Simulation summary

Calculations on BiBr<sub>6</sub>CuK<sub>2</sub> (Fm-3m, no. 225) (keeping the K<sub>2</sub>CuBiI<sub>6</sub> lattice) with HSE yield a computed electronic band gap of 1.98 eV. Calculations on lead tellurite (P2<sub>1</sub>/m, no. 11) (-2% strain applied along the [010] axis) with r²SCAN yield a computed electronic band gap of 2.81 eV.